First-principles data

We ran r2SCAN ΔSCF on r2SCAN+rVV10 geometries on a surface Ir atom (bonded to 9 Ir, and to N of the adsorbate; 0.1 Å above the adsorbate-free surface's top heavy atom; one of 2 alike) beside intact adsorbed Al(NMe2)3 on adsorbate-free Ir(111) (adsorbed at an areal density of 0.98/nm²) (remark: its lab check passed, but had no case like this) and found that its BE(Ir 4f7/2) relative to the Fermi edge with single-line experimental calibration is 60.68 eV, its Ir 4f7/2 chemical shift referenced to the substrate's own Ir 4f7/2 line is -0.13 eV, its ΔBE_initial(Ir 4f7/2) vs. substrate peak is -0.23 eV and its Ir 4f7/2 XPS shift due to final-state effects, measured from the substrate's own peak is 0.10 eV.